Calculated properties

Calculations on amorphous Ge9Te77Se14 with r2SCAN with HSE06's shift (remark: a learned potential made the glass) yield a RI at 1550 nm of 4.431.